{"formula": "AlBiSbInO6", "sg": "R3", "case": "at 2 GPa", "xc": "PBEsol", "remark": "without LO-TO splitting", "highest zone-center phonon frequency [cm-1]": 682}
{"formula": "CdScS2", "sg": "R-3m", "case": "on the lattice of MgScS2", "xc": "LDA", "remark": "without LO-TO splitting", "highest zone-center phonon frequency [cm-1]": 336}